DFT results

According to LDA, a bilayer of GaSe-type GaInS2 (S-Ga-In-S from the bottom) on GaSe midway between AbbA BaaB and AbbA CbbC stacking (stacking sequence read from the bottom up, capital letters denote anions, lattice-matched by strain) (remark: not checked against measurements) has a ΔE w.r.t. AbbA BaaB stacking of 14.71 meV per unit cell, an interlayer separation measured between the facing planes of atoms of 3.164 Å and an electrostatic potential jump from the vacuum below to the vacuum above of -383.2 mV.
At the optB86b-vdW level, a bilayer of GaSe-type GaInTe2 (Te-Ga-In-Te from the bottom) in AbbA CbbC stacking (registry given bottom first, anions in caps) (remark: not checked against measurements; sensitive to the choice of valence shells) shows a ΔE w.r.t. AbbA BaaB stacking of -6.55 meV per unit cell and an interlayer separation measured between the facing planes of atoms of 3.240 Å.
According to HSE06-D3(BJ) on r2SCAN+rVV10 geometries, a bilayer of GaSe-type Ga2SSe (Se-Ga-Ga-S from the bottom) on GaS in AbbA CbbC stacking (stacking sequence read from the bottom up, capital letters denote anions, lattice-matched by strain) (remark: not checked against measurements; sensitive to the layer spacing, which this method didn't relax) has a ΔE w.r.t. AbbA BaaB stacking of 1.05 meV per unit cell.